First-principles data

formula  case  theory  remark  surface energy (mean of both faces) [J/m²]  energy relative to the bulk monoclinic (P21/c) phase [meV per cation]  magnitude of the difference between its faces' vacuum levels [eV]
free-standing (-111) slab of monoclinic (P21/c) HfO2 with 10 cation layers  without adsorbed species  LDA on r2SCAN+rVV10 geometries  not checked against measurements  1.40  189.7  0.00